Simulation summary

When a HfSe2 monolayer on a polar CuInP2Se6 monolayer (cells: √3×√3 on 1×1, rotation: 30°, strained to fit: polar layer, its dipole: toward HfSe2, its contact side: with Cu) is calculated with rev-vdW-DF2 (remark: not checked against measurements), the HfSe2 VBM with respect to the vacuum level below the polar layer is -5.883 eV, the CB offset of HfSe2 measured from the polar layer's CB edge is -0.435 eV and the ECB of HfSe2 on the vacuum scale (zero in the vacuum beneath the polar layer) is -5.396 eV.